First-principles data

At the r²SCAN+rVV10//rev-vdW-DF2 level, the reaction CH2C(O)O* → CHC(O)O* + H* on Rh(111) (remark: not checked against measurements; the slab's lower magnetic state isn't used) shows a ΔrE for separately adsorbed species of 0.34 eV.
At the r²SCAN+rVV10//rev-vdW-DF2 level, Cl* + Si2H6* → HCl* + SiH3SiH2* on Si-terminated tetragonal MoSi2(112) (remark: not checked against measurements) shows a ΔrE for separately adsorbed species of 0.61 eV.
At the RPBE//rev-vdW-DF2 level, cyclo[C(C)CCCCHCH](ads) → CC(C)CHCHCC(ads) on Ru(10-15) (remark: not checked against measurements) shows a ΔrE for separately adsorbed species of -0.85 eV.
At the r²SCAN+rVV10//rev-vdW-DF2 level, the dissociation of Ir(acac)(CO)2* into Ir(CO)2* and acac* on the Ir(211) surface (acac: acetylacetonate) (remark: this method puts whole depositions too far uphill) shows a ΔrE for separately adsorbed species of -0.69 eV.
At the HSE06-D3(BJ)//r²SCAN+rVV10 level, the reaction O-H* + PCl3 → O-PCl2* + HCl on a-Si2N2O surface with 1.7 NH2 nm⁻², 3.4 OH nm⁻² and 3.4 NH nm⁻² (1.18 nm² of surface per supercell) (remark: not checked against measurements; its edge-sharing tetrahedra may be unusually reactive; one patch of a glass that a learned potential made; the adsorbed by-product has given its proton to another atom; the slab has a lower form) shows a ΔE_rxn (separated reactants → adsorbed products) of -1.37 eV and a desorption energy of the gaseous by-product of 0.89 eV.
According to r²SCAN+rVV10//rev-vdW-DF2, the conversion of adsorbed CH3C(CH2)CH2 and adsorbed oxygen into adsorbed CH3C(CH)CH2 and adsorbed OH on W(110) (remark: not checked against measurements) has a ΔrE for separately adsorbed species of 0.84 eV.
At the rev-vdW-DF2//r²SCAN+rVV10 level, the etch step (*Si)2(*SiH)SiCl + HCl(g) → (*Si)2SiCl2 + *SiH2 (HCl breaking the Si-Si dimer bond) on Si(100)-(2×1):H with one H on each dimer atom (periodic surface cell, 1.18 nm² in area) (remark: not checked against measurements) shows a reaction energy from the separated reactants to the product of -0.69 eV.
At the optB88-vdW//rev-vdW-DF2 level, *CH3N(CH3)CHO → *CH3N(CH)CH3 + *O over Cu(111) (remark: not checked against measurements) shows a ΔrE for separately adsorbed species of 1.39 eV.
According to RPBE//rev-vdW-DF2, the reaction CHNH* → HCN* + H* on Al/Ir-terminated IrAl(110) (remark: not checked against measurements) has a ΔrE for separately adsorbed species of 0.34 eV.
According to RPBE//rev-vdW-DF2, the Co(CH2CHCH2)(CO)2* fragmentation step giving Co(CO)2* + CH2CHCH2* on a CoSi(100) slab with an Co/Si mixed termination (remark: this method puts whole depositions too far uphill) has a ΔrE for separately adsorbed species of -0.54 eV.
At the optB88-vdW//rev-vdW-DF2 level, I* + H2* → H* + HI* on Mo(110) (remark: not checked against measurements) shows a ΔrE for separately adsorbed species of 1.44 eV.
According to rev-vdW-DF2//r²SCAN+rVV10, the reaction [C4H9O3P]H* + HfCl4 → [C4H9O3P]HfCl3* + HCl at a full inhibitor layer of butylphosphonic acid (bound by BuPO3H2 + OH* → PC4H10O3* + H2O; 3.4 per nm²), less one molecule per cell, on OH-terminated amorphous SiO2 (4.1 OH nm⁻²) (1.45 nm² of surface per supercell) (remark: not checked against measurements; one patch of a glass that a learned potential made; the separated products may be too high; the slab has a lower form) has an energy of the separated products relative to the separated reactants of -0.90 eV.
At the r²SCAN+rVV10 level, the reaction Si-O + H2S → Si-SH + H-O of one molecule with one Si-O bond in Si27C18O45H54 model of organosilicate glass (SiCOH) with a methyl-to-silicon ratio of 2:3 (one typical bond, r = 1.62 Å, θ(Si–O–Si) = 150°, nearest neighbors of attacked Si: 3 O and 1 C, of leaving O: 2 Si) (remark: this method missed its lab check on reaction energies; the glass is a bond-switching model) shows an energy of reaction from the separated gas molecule and glass, negative when energetically favored of 0.90 eV.
According to ωB97M-V//r²SCAN+rVV10, the reaction Mo(NMe2)3* + H2 → MoH(NMe2)2* + HNMe2 on amorphous Al2O3 substrate (OH density 7.2/nm²) after the tetrakis(dimethylamino)molybdenum precursor chemisorbs on O-H* and loses one ligand as dimethylamine to leave O-Mo(NMe2)3* (1.11 nm² of surface per supercell) (remark: not checked against measurements; a structure isn't fully relaxed; one patch of a glass that a learned potential made; the path was followed in a higher electronic state; the precursor's own reaction is doubtful; the slab has a lower form) has a ΔE_rxn (separated reactants → adsorbed products) of -0.70 eV.
According to HSE06-D3(BJ)//r²SCAN+rVV10, the reaction [C7H5O2]* + HfCl4 → Cl* + [C7H5O2]HfCl3 at a full inhibitor layer of benzoic acid (bound by PhCOOH + NH2* → C7H5O2* + NH3; 4.3 per nm²) on a-Si3N4 surface bearing 4.3 NH2 groups and 4.3 NH groups per nm² (1.16 nm² of surface per supercell) (remark: not checked against measurements; its edge-sharing tetrahedra may be unusually reactive; one patch of a glass that a learned potential made; the slab has a lower form) has a ΔE_rxn (separated reactants → adsorbed products) of 0.59 eV and an energy of the separated products relative to the separated reactants of 0.35 eV.
According to optB88-vdW//rev-vdW-DF2, SiH2* → SiH* + H* on the Ni/Si-terminated NiSi(010) surface (lattice parameters b < a < c) (remark: not checked against measurements) has a ΔrE for separately adsorbed species of -0.15 eV.